Calculated properties

Q: What does r2SCAN meta-GGA give for a two-dimensional crystal of vanadium diselenide (biaxially strained in-plane by +1.6%)?
A: The mean density of states in a window of roughly ±0.4 eV centred on EF is 0.466 states/eV per atom, the degree of spin polarisation around EF is 54.28 % and the maximum atom-resolved spin moment is 1.107 μB.